Computed values

amorphous InGaZnO4, O atom (bonded to 1 In, 1 Ga and 2 Zn; to 1 In, 1 Ga and 1 Zn without the defect; 3.79 Å from the defect) at interstitial H (charge +1; as a hydroxyl; nearest metals Zn at 2.3 Å, Zn at 2.6 Å, Zn at 2.6 Å, Zn at 2.7 Å and Ga at 2.8 Å); HSE06 on r²SCAN geometries (remark: such values missed their lab check; a learned potential made the glass); ¹⁷O quadrupole coupling constant (C_Q): 2.15 MHz